Computed values

orthorhombic AuNbPt [Cmcm], (001) slab, 6.9 Å film by GGA-PBEsol -> work function φ 4.97 eV
tetragonal LaP2Rh2 [P4/nmm], (100) slab, 10.4 Å film by GGA-PBEsol -> work function φ 3.98 eV
orthorhombic GaGe2Ir [Cmcm], (110) slab, 7.1 Å film by BLYP -> work function φ 3.92 eV
V6Ga2C, (101) film, about 9 Å thick (on the ordered crystal's own axes), with Nb for the outermost V by GAM -> work function φ 3.74 eV